{"compound": "CaBaAsBr", "space_group": "R-3m, No. 166", "method": "DFT (PBEsol)", "elastic constant C33 [GPa]": 33.57, "elastic constant C44 [GPa]": 22.93, "ν (Hill average)": 0.311, "speed of sound (longitudinal, polycrystalline) [km s⁻¹]": 3.489, "v_t (polycrystal) [km s⁻¹]": 1.826, "elastic Debye temperature θ_D [K]": 188.5}
{"compound": "Zr4IrRh3As4", "space_group": "P-43m", "method": "DFT-LDA", "atomic volume [Å3/atom]": 18}